gaseous SnF4(thf) (name: tetrafluoro(tetrahydrofuran)tin) was studied in G0W0@ωB97X-D3(BJ)//ωB97X-D3(BJ) (remark: not checked against measurements), where its IE of occupied level 2, numbered from the top with degenerate levels merged equals 13.4 eV, its IE of occupied level 3, numbered from the top with degenerate levels merged equals 13.7 eV, its IE of occupied level 4, numbered from the top with degenerate levels merged equals 13.9 eV, its IE of occupied level 5, numbered from the top with degenerate levels merged equals 13.9 eV, its IE of occupied level 6, numbered from the top with degenerate levels merged equals 14.3 eV and its IE of occupied level 7, numbered from the top with degenerate levels merged equals 14.7 eV.
V_O defect in amorphous In-Sn oxide, In/Sn = 1/1 (site mean, E_F set to the CBM, μ = ½E(O₂)) was studied in HISS (remark: a learned potential made the glass; not checked against measurements; some of its traps are shallow in r2SCAN, and may ionise in a larger cell), where its formation energy in charge state 0 equals 3.45 eV.
Within ωB97M-V//ωB97X-D3(BJ), the gas-phase dissociation VCp(OH)⁻ → VCp + OH⁻ (remark: not checked against measurements; the ion is at best metastable) is found to have a dissociation energy D_0 of 3.47 eV.
Within rev-vdW-DF2, the reaction Ti(CH3)2Cp2* + H* → Ti(CH3)2(Cp)* + CpH* on Si/Ti-terminated C54-TiSi2(131) (axes a < b < c) (remark: this method missed its lab check; the path may rise further; only an estimate, as no saddle converged) is found to have an energy barrier measured from the isolated adsorbed reactants of 0.51 eV.
Within LAK on r²SCAN geometries, Ge-substituted InSb (F-43m, 1.56% Ge occupancy on the Sb site, 2.3×10²⁰ cm⁻³) (neutral dopants in a periodic supercell, lattice constants fixed at the undoped r2SCAN+rVV10 values, without SOC) (remark: not checked against measurements) is found to have a rigid-band Fermi energy measured downward from the valence band edge of the dopant-free host at matched hole density of 0.126 eV and a Fermi-level DOS of the undoped crystal in the rigid-band approximation (RBA) at the same hole density p of 2.8e+21 per eV per cm³.
(101̄1) cleavage of MoP (P6̄m2) (WC-type lattice, fracture surfaces ending in Mo and P respectively, their top layers 1.75 Å apart in the bulk) was studied in r²SCAN (remark: r2SCAN probably overstates the clean faces' magnetism), where its cohesive stress at a rigid separation of 0.15 Å equals 21.9 GPa, its cohesive stress at a rigid separation of 0.3 Å equals 32.9 GPa, its cohesive stress at a rigid separation of 0.45 Å equals 36.7 GPa, its cohesive stress at a rigid separation of 0.5 Å equals 36.9 GPa, its cohesive stress at a rigid separation of 0.6 Å equals 36.1 GPa and its cohesive stress at a rigid separation of 0.8 Å equals 31.7 GPa.
W on C's site in C (Fd-3m) (net spin 1 μB at charge -1 and 0 μB at charge -2, in a metastable form at charge -1) was studied in r²SCAN (remark: such barriers missed their lab check, and real ones can be far lower), where its electron capture barrier E_b (classical, CCD, initial charge state q = -1) equals 0.97 eV and its electron capture barrier from Marcus theory (initial charge state -1) equals 1.16 eV.
Within r²SCAN+rVV10, the reaction BH3(g) → BH2* + H* (dissociative adsorption) at the two atoms of one dimer (bare Si and bare Si) on clean Si-terminated Ge(001)-(2×1) (cell cross-section 2.56 nm² parallel to the surface) (remark: this method missed its lab check on barriers; a higher saddle may lie on the way; the saddle covers only a later part of the step; the saddle covers only part of the step) is found to have a ΔE‡_rev of 0.03 eV.
Within HSE06-D3(BJ)//r²SCAN+rVV10, the etch step (*Ge)2(*GeH)Ge(OH) + HF(g) → (*Ge)(*GeH)GeF(OH) + *GeH (HF breaking the Ge-Ge back bond) on OH/H-terminated Ge(100)-(2×1) (one of each per dimer, all OH on one side of the row) (Ge centre, initial d(Ge–O) = 1.80 Å, d(Ge–Ge) = 2.44, 2.45, 2.52 Å, breaking the bond initially 2.44 Å long, 1.28 nm² cell) (remark: r2SCAN+rVV10 missed its lab check on barriers) is found to have an activation barrier relative to the adsorbed reactants of 1.99 eV, a TS energy relative to isolated reactants of 1.25 eV and a backward activation energy E_a,b of 1.14 eV.
Within HSE, C replacing B adjacent to O replacing N (CB–ON) in cubic BN (charge -1, spin 1/2, about Cs symmetry, nucleus: O with 3 B at 1.46 to 1.52 Å, part of the defect, 2.1 Å from the atom with the most spin) is found to have an isotropic ¹⁷O HFCC of -47.1 MHz, a ¹⁷O dipolar hyperfine coupling T (A∥ = a_iso + 2T) of -10.6 MHz, a ¹⁷O quadrupole coupling constant of 10.1 MHz, an asymmetry parameter η of 0.13, a spin density integrated over the atom's Voronoi cell of 0.056 electrons and a l = 0 projected spin population in the atom's PAW sphere of 0.005 electrons.
The etch step (*O)3Si(OH) + HF(g) + NH3(g) → (*O)2SiF(OH) + *OH + NH3(g) (HF breaking the Si-O back bond, with NH3 as the proton's relay) on a-SiO₂ with 2.1 OSiMe3/nm² and 2.1 OH/nm² (initial coordination shell of the reacting Si: 4 O at 1.60, 1.61, 1.62 and 1.65 Å, scissile bond 1.61 Å, supercell area 1.45 nm²) was studied in RPBE//r²SCAN+rVV10 (remark: not checked against measurements; a better way to the gas may need less; one patch of a glass that a learned potential made; one site of one small amorphous model), where its energy required to desorb the volatile reaction product equals 0.23 eV.
the decomposition of surface-bound HCHO to surface-bound HCO and H on Mo(110) with 8.9 coadsorbed Cl atoms per nm² (1.12 nm² of surface per periodic cell) was studied in rev-vdW-DF2 (remark: the layer rearranges into a higher form than its reference, and a lower one may exist), where its TS C···H distance (bond cleavage) equals 1.73 angstrom, its modulus of the imaginary harmonic frequency of the transition structure on a rigid slab equals 882 cm^-1, its total net Bader charge of the adsorbed species in the TS geometry equals -1.09 e and its ΔZPE‡ (forward) equals -0.15 eV.
An O atom (bonded to 3 Ga; 3.72 Å from the defect) at interstitial H (charge +1; as a hydroxyl; nearest metals Zn at 2.5 Å, Ga at 2.5 Å, Ga at 2.6 Å, Zn at 2.6 Å and Ga at 2.7 Å) in amorphous In-Ga-Zn oxide (In:Ga:Zn = 1:4:1) was studied in LAK on r²SCAN geometries (remark: such values missed their lab check; a learned potential made the glass), where its ¹⁷O C_Q equals 4.95 MHz.
Within r²SCAN+rVV10, the reaction Sn* + F* + Htfac(g) → Sn(tfac)* + HF(g) (tfac = trifluoroacetylacetonate) at a top Sn atom (originally bonded to 6 F) on (001) SnF₄ surface (simulation cell with a 1.65 nm² cross-section parallel to the surface) (remark: not checked against measurements) is found to have a ΔE_rxn for the ligand-uptake step of -0.28 eV.
Within HSE, Mo replacing Al (MoAl) in 2H-AlN (charge -1, spin 2, about C1 symmetry, nucleus: Al with 4 N at 1.86 to 1.91 Å, 3.13 Å from the atom with the most spin) (remark: the isotropic part lacks core polarization) is found to have an isotropic hyperfine parameter a for ²⁷Al of 5.78 MHz and a ²⁷Al dipolar hyperfine coupling b (A_∥ = a_iso + 2b) of 0.45 MHz.
fluorine at the coincidence-lattice interface of iridium (111) with the (0001) face of β-phase Si₃N₄ (most favorable segregation site, 1 solute per 1.60 nm², supercell with 25:3 surface cells, rotation angle 30°, in-plane strains in Si₃N₄ of 3.2% and 3.2%) was studied in r²SCAN (remark: an idealized interface, with no sites tried inside the Si3N4), where its nearest Ir neighbor distance of the F solute equals 2.27 angstrom.
An O atom (bonded to 3 In and 1 Ga at 1.83 to 2.29 Å) in a-In–Ga–Zn–O with cation ratio In:Ga:Zn = 3:2:1 (melt-quench model no. 3, without defects) was studied in r²SCAN with semicore states (remark: such values missed their lab check; a learned potential made the glass), where its ¹⁷O C_Q equals -3.42 MHz.
Within transition-state theory on RPBE with PBEsol's prefactor, Si/V(110) (single adatom) (remark: the same calculation in r2SCAN+rVV10 missed its lab check on barriers; the slab's magnetism may be an artefact) is found to have a jump rate per path along the easiest diffusion direction at 25 °C of 2.3e+08 s⁻¹, a jump rate per path along the easiest diffusion direction at 100 °C of 1.7e+09 s⁻¹, a jump rate per path along the easiest diffusion direction at 250 °C of 1.7e+10 s⁻¹ and a jump rate per path along the easiest diffusion direction at 400 °C of 6.2e+10 s⁻¹.
Within r²SCAN+rVV10, polar orthorhombic (Pca21) ZrO2 with Si on 3.12% of the cation sites and Sn on 3.12% of the cation sites (stress-free, one quasi-random Zr30SiSnO64 cell, uniform polarization reversal with oxygen crossing the cation planes, through Pbcm) (remark: not checked against measurements) is found to have an energy barrier for polarization reversal of 145.1 meV per formula unit, an end-point energy difference of the switching path (final minus initial) at fixed dopant arrangement of -3.2 meV per formula unit and a P_s = ΔP/2 along the c axis of 80.2 μC cm⁻².
Within r²SCAN + T-matrix and Boltzmann transport, Pt replacing Zn (PtZn) in wurtzite ZnO (-1 charge state, 1 unpaired spin, Pt displaced from the lattice site, 1×10²⁰ defects per cm³, at 300 K, within the relaxation time approximation, without phonon-carrier scattering) (remark: this method missed its lab check on dopants that give free carriers; the defect's scattering is probably a little low; leaves out scattering by the defect's spin or reorientation) is found to have a cut-off frequency below which phonon modes account for 50% of the lattice heat conduction of 2.9 THz and a cutoff phonon mean free path for 50% accumulation of κ_lat of 22 nm.
A top Ga atom (originally bonded to 3 N and 2 Cl) carrying 2 acac (the surface has 2 Cl fewer) on GaN(0001) with 0.75 ML Cl (relative to top-layer Ga) (simulation cell with a 1.05 nm² cross-section parallel to the surface) was studied in r²SCAN+rVV10 (remark: a state may be metastable; the polar slab has an unscreened field), where its Bader charge of the Ga atom equals 1.97 e, its combined Bader charge of the ligands equals -1.27 e, its outward relaxation of the Ga atom equals 3.34 angstrom, its shortest gallium–surface bond length equals 2.36 angstrom and its remaining surface coordination of the Ga atom, ligands excluded equals 2.
Within rev-vdW-DF2, the reaction Al(C2H5)(Cp)* → Al(C2H5)* + (Cp)* on Al/Cu-terminated θ-CuAl2(101) is found to have a TS Al···C distance (bond cleavage) of 2.93 angstrom, a modulus of the imaginary harmonic frequency of the transition structure on a rigid slab of 88 cm^-1, a total net Bader charge of the adsorbed species in the TS geometry of -0.06 e and a ΔZPE‡ (forward) of -0.01 eV.
a single Sb atom adsorbed at the B step edge (triangular microfacet) of Al(111) was studied in transition-state theory on r²SCAN+rVV10 (remark: this method missed its lab check on barriers), where its hopping rate per path along the step edge, at its foot, at 25 °C equals 1500 s⁻¹, its hopping rate per path along the step edge, at its foot, at 100 °C equals 93000 s⁻¹, its hopping rate per path along the step edge, at its foot, at 250 °C equals 1e+07 s⁻¹ and its hopping rate per path along the step edge, at its foot, at 400 °C equals 1.4e+08 s⁻¹.
Within HSE, a near-interface V_O–N complex for SiO₂ on polar-face 4H-SiC (0.7 Å into the amorphous SiO₂ from interface 2, the C face (0001̄) of 4H-SiC against SiO₂) (remark: one site in one model; shallow levels aren't counted) is found to have a q(E_F = E_VBM), 4H-SiC of 1 e and a stable charge state at the CBM of 4H-SiC of -1 e.